Computed values

When the BaCaSb(1 0 0) surface in P4/nmm (7.4 Å slab) is calculated with r²SCAN+D3(BJ)+SOC, the WF is 2.79 eV. When ZnP2 (phase not stated) is measured, the formation enthalpy is -101.7 kJ/mol, or -0.3513 eV/atom (298 K). We ran MACE-MPA-0 (machine-learned potential) on black ZnP2 and found that its heat of formation is -0.27 eV/atom. When a (110) film of Mg2Sc2MnS6 (about 10 Å thick (on the ordered crystal's own axes)) is calculated with HISS, the net spin moment is 0.45 μB per atom. We ran PET-OMAD-S (machine-learned potential) on Sr2Ag3ZnAl4 in P-4m2 and found that its G_VRH is 26.71 GPa, its Young's modulus (Voigt–Reuss–Hill average) is 69.98 GPa, its single-crystal elastic constant C11 is 102.7 GPa, its single-crystal elastic constant C12 is 26.90 GPa, its single-crystal elastic constant C13 is 50.36 GPa and its single-crystal elastic constant C33 is 93.49 GPa.